DFT results

Task: estimate the PBEsol ΔSCF on r2SCAN geometries result for F on O's site next to Ge on Si's site in α-quartz SiO2 (P3221) (charge +1, atom: F with 1 Si at 1.70 Å and 1 Ge at 1.95 Å, part of the defect) (remark: such values missed their lab check, which had only other elements).
Answer: F 1s binding energy minus that of fluorine substituting for oxygen in charge state +1 -0.78 eV

Q: What does PBEsol ΔSCF on r2SCAN+rVV10 geometries give for an F atom (bonded to 2 Ru of the surface) of reacted SF6 (split into F3S (with no bond to the surface) and 3 × F (on Ru)) on Ru(0001)-(2×2) with 0.25 ML of O in hcp sites (adsorbate coverage of 0.99 per nm²) (remark: not checked against measurements; other products may be lower)?
A: The BE(F 1s) + Φ(adsorbate-free surface) − BE(F 1s, F bonded to S in SF6 gas) is -6.43 eV.

Task: estimate the PBEsol ΔSCF on r2SCAN+rVV10 geometries result for an F atom (bonded to Ga and Zn of the surface) of reacted F2 (split into F (on Ga and Zn) and F (on Ga)) on amorphous InGaZnO4 surface with OH at an areal density of 6.9 nm⁻² (adsorbate coverage of 0.86 per nm²) (remark: not checked against measurements; one small patch, and a learned potential made the glass; the surface is metastable, as it has a lower form; other products may be lower).
Answer: F 1s binding energy shift relative to F bonded to F in gas-phase F2 -8.19 eV

Q: What does r2SCAN ΔSCF on r2SCAN+rVV10 geometries give for an F atom (bonded to Mo) of intact adsorbed MoF6 on hydroxylated (0001) surface of α-Al2O3 with a bridging OH density of 15.3 nm⁻² (adsorbate coverage of 0.73 per nm²) (remark: not checked against measurements; a bond of the surface opens; less sure, as electrons probably drifted into a level that the hole pulls down; a charge-transfer final state, so the main line may lie higher)?
A: The ΔBE(F 1s) vs. F bonded to Mo in MoF6(g) is -3.78 eV and the final-state term of ΔBE(F 1s) vs. gas-phase MoF6 (reference F bonded to Mo) is -1.59 eV.

Q: What does r2SCAN ΔSCF on r2SCAN+rVV10 geometries give for an F atom (in C4HF5, which has no bond to the surface; bonded to C; F-C 1.32 Å; one of 4 alike) of reacted hexafluorobutadiene (split into C4HF5 (with H from the slab, with no bond to the surface) and HF (with H from the slab, with no bond to the surface)) on O-terminated TiN(111) (1 ML of O on the sites of the next N layer, with H on one third of the O atoms) (adsorbate coverage of 1.08 per nm²) (remark: not checked against measurements; an idealized termination; other products may be lower)?
A: The F 1s BE shift (adsorbate-free surface's work function added, ref. C-bound F in C4F6 gas, 1.31 Å from its non-H neighbor) is -3.63 eV, the initial-state part of the F 1s shift (relative to F bonded to C in gaseous C4F6, 1.31 Å from its heavy neighbour, after adding the adsorbate-free surface's work function) is -2.24 eV and the final-state (screening) part of the F 1s shift (relative to F bonded to C in gaseous C4F6, 1.31 Å from its heavy neighbour, after adding the adsorbate-free surface's work function) is -1.39 eV.

Task: estimate the RPBE ΔSCF on r2SCAN+rVV10 geometries result for an F atom (bonded to W of the surface) of reacted hexafluorobutadiene (split into 3 × F (on W) and C4F3 (on W)) on clean W(110) surface (adsorbate coverage of 0.88 per nm²) (remark: not checked against measurements; other products may be lower).
Answer: F 1s BE shift (adsorbate-free surface's work function added, ref. C-bound F in C4F6 gas, 1.31 Å from its non-H neighbor) -6.11 eV

Task: estimate the r2SCAN ΔSCF on r2SCAN+rVV10 geometries result for an F atom (bonded to 3 Rh of the surface) of reacted SF6 (split into F3S (on Rh) and 3 × F (on Rh)) on clean Rh(111) surface (adsorbate coverage of 1.01 per nm²) (remark: not checked against measurements; other products may be lower).
Answer: BE(F 1s) + Φ(adsorbate-free surface) − BE(F 1s, F bonded to S in SF6 gas) -7.05 eV, F 1s initial-state shift vs. S-bound F in SF6(g), adsorbate-free surface work function added -2.27 eV and final-state relaxation contribution to the F 1s chemical shift from fluorine bonded to sulfur in the free SF6 molecule, vacuum-referenced by adding the adsorbate-free surface's work function -4.78 eV

Task: estimate the r2SCAN ΔSCF result for F on O's site next to F on O's site in monoclinic HfO2 (P21/c) (charge 0, on the O site with 3 Hf at 2.04 to 2.14 Å, atom: F with 3 Hf at 2.20 to 2.29 Å, 1 F at 2.27 Å and 5 O at 2.55 to 2.77 Å, part of the defect) (remark: such values missed their lab check, which had only other elements).
Answer: F 1s binding energy minus that of fluorine substituting for oxygen in charge state +1 -1.39 eV, initial-state contribution to the F 1s core-level shift relative to substitutional F on the O site in charge state +1 -1.08 eV and final-state contribution to the F 1s core-level shift relative to F on the O site in charge state +1 -0.31 eV

Q: What does RPBE ΔSCF on r2SCAN+rVV10 geometries give for an F atom (in C4F4; bonded to C; F-C 1.37 Å; one of 2 alike) of reacted hexafluorobutadiene (split into 2 × F (on Al) and C4F4 (on Al and Ni)) on clean (110) surface of NiAl (adsorbate coverage of 1.08 per nm²) (remark: not checked against measurements; other products may be lower)?
A: The F 1s BE shift (adsorbate-free surface's work function added, ref. C-bound F in C4F6 gas, 1.31 Å from its non-H neighbor) is -4.35 eV.

Task: estimate the PBEsol ΔSCF on r2SCAN+rVV10 geometries result for an F atom (bonded to C; one of 4 alike) of intact adsorbed C2F4 on clean Cu(111) surface (adsorbate coverage of 1.14 per nm²) (remark: not checked against measurements).
Answer: BE(F 1s) + Φ(adsorbate-free surface) − BE(F 1s, F bonded to C in C2F4 gas) -4.30 eV

Task: estimate the HSE06 ΔSCF on r2SCAN+rVV10 geometries result for an F atom (bonded to Si of the surface; one of 2 alike) of reacted XeF2 (split into Xe (with no bond to the surface) and 2 × F (on Si)) on hydrogen-passivated Si(100)-2×1 surface with a single H on every dimer atom (adsorbate coverage of 0.85 per nm²) (remark: not checked against measurements; other products may be lower).
Answer: ΔBE(F 1s) vs. F bonded to Xe in XeF2(g) -1.06 eV

Q: What does PBEsol ΔSCF on r2SCAN+rVV10 geometries give for an F atom (bonded to 3 Mo of the surface; one of 2 alike) of reacted MoF6 (split into F4Mo (on Mo) and 2 × F (on Mo)) on clean Mo(110) surface (adsorbate coverage of 0.89 per nm²) (remark: not checked against measurements; other products may be lower)?
A: The BE(F 1s) + Φ(adsorbate-free surface) − BE(F 1s, F bonded to Mo in MoF6 gas) is -3.63 eV.